RPBE//rev-vdW-DF2 predicts that the reaction SiH3CH3* → CH3* + SiH3* on Ni-terminated δ-Ni2Si(100) (axes b < a < c) precovered with 2.9 CH2CHCH2 per nm² (A = 1.05 nm²) (remark: not checked against measurements; the layer rearranges into a higher form than its reference, and a lower one may exist) has a reaction energy with each species adsorbed separately of 0.63 eV. r²SCAN+rVV10 predicts that the reaction Cl* + SiH3* → SiH3Cl (ligand's removal by a reducing agent's fragment; following SiH3Cl → SiH3* + Cl*; the grafted Si is bonded to one Al of the surface) on bare Al(111) (1.10 nm² cell) (remark: not checked against measurements) has a reaction energy to the separated products of 0.66 eV. RPBE//rev-vdW-DF2 gives *AlH(CH3)2Cl → *AlH(CH3)Cl + *CH3 on the Al-terminated (10-11) facet of Ni2Al3 (remark: this method puts whole depositions too far uphill) a reaction energy with each species adsorbed separately of -0.55 eV. optB88-vdW//rev-vdW-DF2 gives the reaction CCHCHCHO* → CCHCHCO* + H* on Pt(111) (remark: not checked against measurements) a reaction energy with each species adsorbed separately of -0.50 eV.